Calculated properties

MACE-MPA-0+D3(BJ) (machine-learned potential) gives a Cd atom occupying a Ga lattice site in MgGaAlO4 (No. 12) (1 in every 6 substituted) a ΔE_sub of 3.27 eV.
DFT-PBEsol gives a Hf atom occupying a Pd lattice site in L12 Pd3Sn (No. 221) (1 in every 24 substituted) (remark: doubtful) a ΔE_sub of -0.60 eV.
PET-OMat-S (machine-learned potential) gives ordered Hf0.5Zr0.5TaSi(100) (No. 107) (t_film = 9.5 Å) a surface energy of 2.29 J/m^2.
DFT-r2SCAN gives Au substituting for Ir (site 1 of 2) in Ru3Ir2 (P-6m2) (25% Au) an electronic DOS in a window of about ±0.4 eV centered on the Fermi energy of 0.917 states/eV per atom.
HISS gives neutral interstitial N in Pt3In (No. 12) (32-atom supercell) an electronic DOS in a window of about ±0.4 eV centered on the Fermi energy of 0.375 states/eV per atom.
DFT-r2SCAN predicts that CsBr2(110) (No. 139) (t_film = 13.8 Å) has an E_vac − E_VBM of 5.84 eV.
DFT (LDA) gives ordered AgBTe0.25S0.25Se1.5 (No. 1) (remark: doubtful: it includes the strain energy of another functional's geometry) a ΔH_f of -0.03 eV/atom.
N12 gives a slab model of the (101) surface of NbRh (thickness ~11 Å, V replacing the outermost Nb atoms) (remark: doubtful: the cells may differ in a second way, such as a distortion that only some of them made, so their differences needn't come from the stated change) a workfunction of 4.10 eV.
r2SCAN+D3(BJ) gives a sheet of Zr3TiTe8 (R-3m) (1 layer) a ΔH_f of -0.88 eV/atom.
MS0 predicts that a Ru atom occupying a Cu lattice site in 3R beta-CuCNS (1 in every 8 substituted) (remark: doubtful: it includes the strain energy of another functional's geometry) has a ΔE_sub of 2.33 eV.
DFT-r2SCAN predicts that Ta substituting for Ti in Ti2Co3Ni (R-3m) (1 in 8) has a spin polarization around the Fermi energy of -24.71 %, a net magnetic moment of the simulation cell (spin only) of 11.42 μB and a highest spin moment of any atom of 1.591 μB.
MS-B86bl gives YCu4 (No. 139) an electronic DOS in a window of about ±0.4 eV centered on the Fermi energy of 0.437 states/eV per atom.
DFT-r2SCAN gives VRh2 (No. 69) an electronic DOS in a window of about ±0.4 eV centered on the Fermi energy of 1.100 states/eV per atom.
DFT-r2SCAN gives a Ta atom occupying a Ti lattice site in Mg2TiIr5B2 (No. 127) (1 in every 4 substituted) a lattice parameter a of 9.488 Å, a unit cell dimension c of 2.950 Å, a ⟨d⟩ from the doped site to its 8 NNs of 2.636 Å and a volumetric strain based on volume per atom of 0.759 %.
SOGGA gives ordered Hf0.25Zr0.5Ti0.25N(010) (No. 12) (t_film = 7.9 Å) an electronic DOS in a window of about ±0.2 eV centered on the Fermi energy of 0.471 states/eV per atom.
AM05 gives Y3PTe2 (P-3m1) a calculated energy gap of 0.00 eV.
TASK gives Sb substituting for Au in Pd2AuSe3 (P-3m1) (1 in 6) an electronic DOS in a window of about ±0.4 eV centered on the Fermi energy of 0.225 states/eV per atom.
MACE-MPA-0 (machine-learned potential) gives RhPt3In (No. 63) a ΔH_f of -0.23 eV/atom.
PBEsol+SOC predicts that a slab model of the (010) surface of CaPtGa2 (around 10 Å in thickness) has an electronic DOS in a window of about ±0.2 eV centered on the Fermi energy of 0.491 states/eV per atom.
DFT-r2SCAN gives a S atom occupying an O lattice site in Zr4O (No. 221) (1 in every 7 substituted) an electronic DOS in a window of about ±0.4 eV centered on the Fermi energy of 0.742 states/eV per atom.
optB88-vdW gives NaSbSe2 (No. 12) a photon energy at which the absorption coefficient reaches 10 μm⁻¹ of 1.702 eV, a reflectance (589 nm) of 49.03 %, a refractive index at a wavelength of 589 nm of 5.247, an imaginary refractive index (589 nm) of 1.466, a refractive index at a wavelength of 193 nm of 0.932 and an imaginary refractive index (193 nm) of 1.088.
DFT-r2SCAN predicts that a Pd atom occupying a Ru lattice site in Ta5Ru (No. 123) (1 in every 4 substituted) has an electronic DOS in a window of about ±0.4 eV centered on the Fermi energy of 0.772 states/eV per atom.
DFT-r2SCAN predicts that a slab model of the (001) surface of Lu2ZrO5 (~11 Å thick, indexed on the ordered crystal's axes, outermost Lu replaced by Y) has a calculated energy gap of 3.53 eV.
DFT (LDA) predicts that NbFeSe2 (No. 14) has an electronic DOS in a window of about ±0.4 eV centered on the Fermi energy of 0.619 states/eV per atom, a spin polarization around the Fermi energy of -18.18 % and a highest spin moment of any atom of 1.884 μB.